Crystal  Space group  System  Functional  Remark  Result
Ge(100)-p(2×2) (clean, buckled dimers)  -  Cl atom (bonded to Ge of the surface) of reacted SiH3Cl (split into SiH3 (on Ge) and Cl (on Ge)), coverage 0.78 × 10¹⁴ cm⁻²  r2SCAN on r2SCAN+rVV10 geometries  other products may be lower  Bader charge of Cl (ground state) -0.57 e; Bader charge of Cl (with the core hole, counting its charge) 0.07 e; adsorbate's gain of Bader electrons with the core hole (which overstates the charge transfer) 0.29
a-InGaZnO (In:Ga:Zn = 1:4:1)  -  O atom (bonded to 1 In, 2 Ga and 1 Zn; 3.36 Å from the defect) at interstitial H (charge -1; as H on metal; nearest metals Ga at 1.8 Å, In at 1.9 Å, Ga at 2.8 Å, Ga at 3.0 Å and Zn at 3.2 Å)  LAK on r2SCAN geometries  such values missed their lab check; a learned potential made the glass; usually not the lowest form at this charge  quadrupole coupling C_Q of ¹⁷O -3.27 MHz
GeS2 with an amorphous structure  -  one Ne atom, lowest-energy interstitial site of one cell, centre 3.36 Å from the nearest pristine host atom, shortest contact with the host Ne···Ge 3.40 Å, static configuration  r2SCAN+rVV10  a learned potential made the glass  Bader charge of Ne -0.03 e; largest displacement of an atom of the glass 0.07 Å; strain energy of the glass 0.00 eV
B/Al(110) (single adatom)  -  -  DFT (PBEsol)  the same calculation in r2SCAN+rVV10 missed its lab check on barriers  hopping diffusion barrier in the easiest direction 0.651 eV; hopping diffusion barrier in the second easiest direction 1.083 eV
amorphous SiO2 with 4.1 OH per nm²  -  reaction O-H* + SiI4 → O-SiI3* + HI (first ligand exchange), 1.45 nm² cell  r2SCAN+rVV10  one patch of a glass that a learned potential made  highest occupied level of the slab (before the step, relative to vacuum) -8.14 eV; lowest unoccupied level of the slab (before the step, relative to vacuum) -1.94 eV; change in the cell's outward dipole (at the transition state, from the surface before the step) -0.57 e Å
H interstitial close to the Si(111)/SiO2 interface  -  3.4 Å from interface 1 in a-SiO2, bonded to 1 O for q = +1 and to 1 Si for q = -1  HISS  one site in one model; includes a wider rearrangement of the stack; its rebonding leaves an atom further out short of a bond; the H stays a proton, with its electrons on the stack's own atoms; the same calculation in HSE06 missed its lab check  effective correlation energy U (charge 0) -0.81 eV
Si(111)–H (one H per top Si atom) modified by 10.4 nm⁻² of added H  -  recoil ejection of H from the surface, outermost H atom with 1 H-Si bond to the surface, recoil along the outward surface normal, 1.15 nm² cell, 0 K  HSE06 on r2SCAN geometries  the same calculation in r2SCAN missed its lab check on differences between elements' cohesive energies  frozen-atom removal energy (to take neutral H far away with every atom frozen) 3.65 eV
tetragonal Ti2N  No. 136  interstitial Br atom, at 1 bar Br2, assuming no compound formation  PBEsol on rescaled r2SCAN geometries  not checked against measurements  log10 of the solubility in Br atoms per host atom (100 °C) -52.8; log10 of the solubility in Br atoms per host atom (400 °C) -31.3; log10 of the solubility in Br atoms per host atom (800 °C) -21.3